HSE06@PBE gives a nanosheet of MoW2S6 [#8] (1L nanosheet) an ionisation energy of 5.96 eV.

DFT (PBE) predicts that a (100) slab of t-HfO2 (8.8 Å slab) has a theoretical lowest direct bandgap of 3.523 eV. In experiments on bulk HfO2 (phase not stated), the smallest direct gap is 5.9 eV.

DFT (PBEsol) predicts that SnHfTeSSe2 [#1] (remark: doubtful: it includes the strain energy of another functional's geometry) has an enthalpy of mixing ΔH_mix from the C2 end members HfSnS2Se2 and HfSnTe2Se2 of 0.080 meV atom⁻¹.

DFT (r2SCAN) gives V_Mg (q = 0) in Sn2MgSSe2 [#164] (24-site supercell) an average outward movement of the atoms coordinating the defect site of 0.172 angstrom and a max. displacement of host atoms of 0.310 angstrom.

DFT (PBEsol) gives Ge_Ga in Ga2InAs2Sb [#8] (-1% biaxial strain in the (001) plane (indexed on the ordered cell), 1 in 10) (remark: doubtful) a substitutional energy of 0.91 eV.

optB88-vdW predicts that the (11-20) surface of delafossite CuGaO2 [R-3m] (8.9 Å film) has an ionisation energy of 4.94 eV.

DFT (r2SCAN) gives Sn_Si in 1H-AlCaSi [#187] (1 in every 8 substituted) an a-axis lattice constant of 4.231 angstrom, a cell parameter along the c axis of 4.424 angstrom, an avg. dopant–NN distance (3 neighbors) of 2.561 angstrom and a relative change in volume per atom of 2.312 %.

DFT (r2SCAN) predicts that Zr4CN3 [#10] has a density of states N(E) averaged over approximately E_F ± 0.4 eV of 0.265 states/eV per atom.